When the reaction GeCl4 → GeCl3* + Cl* (opening one of the surface's Si-O bonds) on dried non-crystalline SiO₂ featuring exposed, strained Si sites and free OH groups at an areal density of 1.4 nm⁻² (1.45 nm² surface unit cell, gas-phase pressure of 10 Pa) is calculated with transition-state theory on optB88-vdW//r2SCAN+rVV10 (remark: r2SCAN+rVV10 missed its lab check on sticking probabilities; one patch of a glass that a learned potential made; the product can fall back, so it assumes a further step that takes 1 s; the slab has a lower form; with estimated vibrations), the log₁₀ of the net reaction rate per surface site (s⁻¹) at 150 °C, side reactions ignored is -1.4, the log₁₀ of the net reaction rate per surface site (s⁻¹) at 250 °C, side reactions ignored is -3.6, the log₁₀ of the net reaction rate per surface site (s⁻¹) at 350 °C, side reactions ignored is -5.1 and the log₁₀ of the net reaction rate per surface site (s⁻¹) at 450 °C, side reactions ignored is -6.1.